{"formula": "gaseous SbF", "case": "name: antimony monofluoride", "xc": "binary-encounter-Bethe (BEB) theory on G0W0 levels//ωB97X-D3(BJ)", "remark": "not checked against measurements", "10 eV total electron ionisation (EI) cross-section [Å²]": 0.271, "12 eV total electron ionisation (EI) cross-section [Å²]": 0.762, "15 eV total electron ionisation (EI) cross-section [Å²]": 1.46, "20 eV total electron ionisation (EI) cross-section [Å²]": 2.72, "30 eV total electron ionisation (EI) cross-section [Å²]": 4.33, "50 eV total electron ionisation (EI) cross-section [Å²]": 5.45}
{"formula": "reaction 1/3 Al(CH3)3(g) + 1/3 [CuCl]3(g) → Cu(s) + 1/3 AlCl3(g) + CH3(g)", "xc": "RPBE//rev-vdW-DF2", "remark": "this method missed its lab check, putting depositions too far uphill", "electronic energy of reaction [eV]": 0.70, "reaction free energy ΔG(T = 200 °C, p_i = 1 bar for each gas) [eV]": 0.25, "reaction free energy ΔG(T = 300 °C, p_i = 1 bar for each gas) [eV]": 0.17, "reaction free energy ΔG(T = 400 °C, p_i = 1 bar for each gas) [eV]": 0.10}